Calculated properties

Ti2InC MAX phase / RPBE / isotropic modulus of rigidity 92.7 GPa / isotropic Young's modulus 221 GPa / effective isotropic Poisson ratio 0.190 / c11 269 GPa / c12 61.0 GPa / c13 46.6 GPa
SrB6 (#221) / r2SCAN meta-GGA / formation energy -0.53 eV per atom [experimental value: formation enthalpy = -50.4 kcal/mol, or -0.312 eV/atom (298 K)]